First-principles data

Crystal & System & Method & Remark & Result \\
\hline
a-HfO$_2$ (6.7 OH/nm²) & reaction O-H* + Hf(NMe2)4 → O-Hf(NMe2)3* + HNMe2 (Hf(NMe2)4 = tetrakis(dimethylamido)hafnium) at a full inhibitor layer of ethanethiol (bound by EtSH + OH* → C2H5S* + H2O; 3.3 per nm²), less one molecule per cell,, 1.19 nm² supercell & r2SCAN+rVV10 & not checked against measurements; one patch of a glass that a learned potential made; the separated products may be too high & reaction energy to the fully separated products, referenced to the separated reactants -1.42 eV \\
amorphous In-Ga-Zn-O (In:Ga:Zn = 1:1:2) & O atom (bonded to 1 In and 2 Zn; 2.87 Å from the defect) at an O vacancy (charge 0; the missing O was bonded to 2 In and 2 Zn; nearest metals Zn at 1.7 Å, In at 1.8 Å, In at 2.5 Å, Zn at 2.6 Å and Zn at 3.5 Å) & r2SCAN meta-GGA & such values missed their lab check; a learned potential made the glass & ¹⁷O quadrupole coupling constant (C_Q) 4.78 MHz; η (EFG) 0.20 \\
gas-phase dissociative electron attachment e⁻ + TaF5(OMe2) → TaF4(OMe2) + F⁻ & - & PBE0-D3(BJ)//ωB97X-D3(BJ) & not checked against measurements & thermodynamic threshold energy at 0 K 2.94 eV \\
gas-phase reaction Ga(C$_2$H$_5$)$_3$ + HCOOH → Ga(C$_2$H$_5$)$_2$(HCOO) + C$_2$H$_6$ & - & PBE0-D3(BJ)//ωB97X-D3(BJ) & - & ΔH$_{rxn}$ at 298 K -159.5 kJ mol⁻¹ \\